DFT results

compound  symmetry  system  functional  remark  result
Al$_{2}$CuRh$_{3}$  #123  neutral copper-on-rhodium antisite (8-fold site), 24-atom supercell, referenced to the pure elements  LDA  doubtful: it includes the strain energy of another functional's geometry  formation energy 0.49 eV
InLa$_{2}$Ge$_{2}$  #127  -  r2SCAN  -  formation energy -0.87 eV per atom
Si$_{27}$PC$_{4}$  #1  intermediate pair  r2SCAN  -  density of states within about 0.4 eV of the Fermi level 0.120 states/eV per atom; interaction energy of the pair (negative for attraction) 0.379 eV
V5Se4  I4/m  Si substituting for V (12-fold site), 1 in 15  PBEsol  -  density of states within about 0.4 eV of the Fermi level 0.851 states/eV per atom
Na$_{6}$OTe$_{2}$  #164  -  r2SCAN+D4  -  formation energy -1.18 eV per atom
Sn$_{2}$Ru  #140  osmium-on-ruthenium substitution, doped with 25% osmium  r2SCAN  -  lattice constant a 6.392 Å; lattice constant c 5.761 Å; mean distance from the doped site to its 10 nearest neighbours 2.814 Å; change in volume per atom 0.255 %
Sn$_{3}$TiS$_{4}$Te$_{4}$  #8  -  r2SCAN  -  lattice constant a 13.41 Å; lattice constant b 7.828 Å; lattice constant c 7.711 Å
(010) ordered Ga$_{0.4}$Al$_{0.6}$As$_{0.8}$Sb$_{0.2}$ surface  #44  4.1-Å-thick slab  HISS  -  ionization energy 5.63 eV